Calculated properties

La2ScZn3Ga4 (space group P-4m2) | r2SCAN | avg. Bader charge (La): 1.45 e | avg. Bader charge (Sc): 1.42 e | avg. Bader charge (Zn): -0.39 e | avg. Bader charge (Ga): -0.79 e
Heusler Co2MnGa (space group Fm-3m) | r2SCAN | avg. Bader charge (Co): -0.37 e | avg. Bader charge (Mn): 0.53 e | avg. Bader charge (Ga): 0.21 e
AgP2Se6 (space group C2/c) | r2SCAN+rVV10 | avg. Bader charge (Ag): 0.35 e | avg. Bader charge (P): 0.48 e | avg. Bader charge (Se): -0.22 e
SrNiRh2Ga4 (space group R-3m) | r2SCAN | avg. Bader charge (Sr): 1.35 e | avg. Bader charge (Ni): -0.15 e | avg. Bader charge (Rh): -0.98 e | avg. Bader charge (Ga): 0.19 e
Ag6Zn6Bi (space group Immm) | r2SCAN | avg. Bader charge (Ag): -0.18 e | avg. Bader charge (Zn): 0.14 e | avg. Bader charge (Bi): 0.24 e
NaNb2O4(PO4) (space group P212121) | r2SCAN | avg. Bader charge (Na): 0.90 e | avg. Bader charge (Nb): 2.94 e | avg. Bader charge (P): 3.90 e | avg. Bader charge (O): -1.34 e
Nb3WMo2 (space group Imma) | r2SCAN | avg. Bader charge (Nb): 0.61 e | avg. Bader charge (W): -0.78 e | avg. Bader charge (Mo): -0.53 e
C17H15ClN2O5 (space group P-1) | r2SCAN+rVV10 | avg. Bader charge (C): 0.27 e | avg. Bader charge (H): 0.07 e | avg. Bader charge (O): -0.90 e | avg. Bader charge (N): -0.43 e | avg. Bader charge (Cl): -0.27 e
NdPdZn (space group P-62m) | r2SCAN | avg. Bader charge (Nd): 1.46 e | avg. Bader charge (Pd): -1.27 e | avg. Bader charge (Zn): -0.18 e
K3Cu3Nb2Se8 (space group C2/c) | r2SCAN+rVV10 | avg. Bader charge (K): 0.84 e | avg. Bader charge (Cu): 0.33 e | avg. Bader charge (Nb): 1.61 e | avg. Bader charge (Se): -0.84 e
CoZn4 (space group I4/m) | r2SCAN | avg. Bader charge (Co): -0.21 e | avg. Bader charge (Zn): 0.05 e
Sr2YVO6 (space group C2/m) | r2SCAN | avg. Bader charge (Sr): 1.62 e | avg. Bader charge (Y): 2.17 e | avg. Bader charge (V): 2.41 e | avg. Bader charge (O): -1.31 e